Simulation summary

With RPBE, we obtain for the (111) surface of Mg2Ni21B6 in Fm-3m an adsorption energy of H by RPBE of -0.56 eV, an adsorption energy of OH by RPBE of -0.35 eV and an adsorption energy of H less that of OH by RPBE of -0.20 eV.
With RPBE, we obtain for the (010) surface of CuInS2 in Cm an adsorption energy of H by RPBE of 0.10 eV.
Calculations on the (113) surface of LaPrSn6 in Amm2 with RPBE yield an adsorption energy of H by RPBE of -0.06 eV, an adsorption energy of CO by RPBE of -0.54 eV and an adsorption energy of H less that of CO by RPBE of 0.48 eV.
Calculations on the Al2Ti3O2N4(0001) surface in No. 166 (slab: large) with RPBE yield an adsorption energy of H by RPBE of 0.43 eV.
With RPBE, we obtain for the MAX-phase Hf2SnN(0001) surface (slab: large) an adsorption energy of H by RPBE of -1.15 eV.
With RPBE, we obtain for LiRhCdSn in F-43m an adsorption energy of H by RPBE of -0.09 eV.
Calculations on the (0001) surface of Ir5Pt6Cu4 in P-3m1 (slab: large) with RPBE yield an adsorption energy of H by RPBE of -0.21 eV, an adsorption energy of OOH by RPBE of 4.46 eV and an adsorption energy of H less that of OOH by RPBE of -4.67 eV.
Calculations on the (100) surface of Fe2Co3Al intermetallic in No. 129 with RPBE yield an adsorption energy of H by RPBE of -0.59 eV, an adsorption energy of N by RPBE of -0.54 eV and an adsorption energy of H less that of N by RPBE of -0.05 eV.